Formula & Space group & System & Functional & Remark & Result \\
\hline
HfNF & Pmn2$_{1}$ & (100) surface plane, 8.3 Å film & PBE & - & conduction band minimum below the vacuum level 2.40 eV \\
Hf2InC MAX phase & P63/mmc & - & PBE & - & density of electronic states g(E) within roughly 0.4 eV on either side of the Fermi level 0.279 states/eV per atom \\
Ga$_{4}$Al$_{2}$SbP$_{2}$N$_{3}$ & Pm & - & PBEsol & - & mean interatomic distance between phosphorus and its 4 nearest neighbouring atoms 2.330 Å; mean interatomic distance between antimony and its 4 nearest neighbouring atoms 2.560 Å \\
ilmenite-type KSbO$_{3}$ & - & - & HSE06@PBE & - & calculated band gap 4.24 eV \\
RuNiSi$_{4}$ & P4/mmm & (101) surface plane, 9.5 Å film & PBEsol & - & density of electronic states g(E) within roughly 0.2 eV on either side of the Fermi level 0.521 states/eV per atom \\
O1-CoO2 & P-3m1 & sheet, 2 layers & PBE+D3(BJ) & - & average nearest-neighbour interatomic distance 1.877 Å; vertical height h between the lowest and highest atoms 6.334 Å; average layer-to-layer distance 4.448 Å \\
Na$_{6}$Sn$_{2}$S$_{7}$ & C2/c & - & WC & - & calculated largest E$_{g}$ near the Fermi energy 1.983 eV; calculated E$_{LUMO}$ − E$_{HOMO}$ 1.983 eV \\
WMo$_{2}$ & C2/m & (010) surface plane, 8.9 Å film & vdW-DF2 & - & density of electronic states g(E) within roughly 0.2 eV on either side of the Fermi level 0.905 states/eV per atom \\
ordered Ge$_{4.5}$Si$_{12.5}$P & Cm & middle pair & r2SCAN & - & shortest P···P pair distance d$_{min}$ 3.792 Å \\
rock-salt SnP & - & (001) surface plane, 11.2 Å film & revPBE & - & density of electronic states g(E) within roughly 0.2 eV on either side of the Fermi level 0.437 states/eV per atom \\
ordered Ba$_{0.75}$Sr$_{0.25}$ & P6$_{3}$/mmc & neutral interstitial H (H$_\text{i}$), 24-atom cell & PBEsol & - & maximum change in position of a host atom 0.137 Å \\
Al4TeSe2S & P3m1 & As substituting for Se (site 2 of 2), 1 in 8 & MACE-MPA-0 (machine-learned potential) & doubtful: it includes the strain energy of another functional's geometry & substitutional energy 1.53 eV \\